DFT results

Q: What does r2SCAN meta-GGA give for LaRhIr2Al4 in R-3m?
A: The energy of formation is -0.9 eV per atom.

Task: estimate the r2SCAN meta-GGA result for CaNiGe2 in Cmcm.
Answer: bulk modulus 85 GPa